one Ru adatom on the Ti(0001) surface biaxially compressed by 1.5% by PBEsol (remark: the program warned about an electronic state) -> nearest Ti neighbor distance at the minimum-energy binding site 2.32 Å, height above the topmost atom of the clean surface at the most stable adsorption site 1.53 Å, adatom local spin magnetic moment, magnitude, by Hirshfeld analysis at the energetically most favourable site 0.01 Bohr magnetons